Calculated properties

## diamond cubic Si (#227), C$_{Si}$-Bi$_{Si}$ complex, charge -1, Cs but nearly C3v symmetry, local vibrational mode: the highest of 2
r2SCAN meta-GGA results
harmonic frequency ω: 762 cm-1
harmonic mode frequency ω (64-site supercell, Brillouin zone sampled at one point): 778 cm-1
ω$_{harm}$ (¹²C → ¹³C at the defect's C): 737 cm-1

## α-cristobalite SiO$_{2}$(101) surface with 4.9 single silanol groups per nm², band of the antisymmetric deformation of CH3 bonded to O (2 modes per cell) at the reacting site after the step O-H* + Si(nPr)(OMe)3 → O-Si(nPr)(OMe)2* + MeOH, cell area 1.6 nm²
rev-vdW-DF2 results
remark: such values missed their lab check in r2SCAN+rVV10; the product may have lower forms
harmonic vibrational frequency (intensity-weighted average): 1448 cm-1